DFT results

We ran PBE+D3(BJ) on trigonal InGa3Se4 (space group P3m1, No. 156) and found that its me* is 0.10 m_0.
When tetragonal CuGa5S8 (space group P-42m, No. 111) is calculated with DFT (PBEsol), the me* is 0.19 m_0.
When monoclinic W4Se7S (space group Cm, No. 8) (shear strain of +0.75% between the [001] and [010] directions) is calculated with PBE+D3(BJ) (remark: doubtful), the me* is 0.46 m_0.
When tetragonal LiSbHf2O6 (space group I-42m, No. 121) (pressurized to 2 GPa) is calculated with DFT (PBEsol), the me* is 0.47 m_0.
We ran DFT (PBE) on an isolated sheet of CdZnBr4 and found that its me* is 0.35 m_0.
We ran DFT (PBEsol) on rhombohedral Li2VNbO6 (space group R3, No. 146) (remark: doubtful) and found that its me* is 2.17 m_0.
We ran PBE+D3(BJ) on rhombohedral MgInAlO4 (space group R3m, No. 160) (ε_[1-100] = +2%, uniaxial) and found that its me* is 0.30 m_0.
When trigonal AlGaN2 (space group P3m1, No. 156) is calculated with PBEsol+SOC, the me* is 0.23 m_0.